DFT (PBEsol) predicts that Au substituting for Mg in MgCd3S4 (R3m) (1 in 4) (remark: doubtful: the moment doesn't fit the electron count, so bands are partly filled on this k-mesh) has a net spin moment of the cell of 0.736 μB and a largest spin moment on one atom of 0.190 μB. DFT (PBEsol) gives Sb_Si in kalsilite (KAlSiO4) (P63, #173) (1/6 substitution) a net spin moment of the cell of 1 μB and a largest spin moment on one atom of 0.173 μB.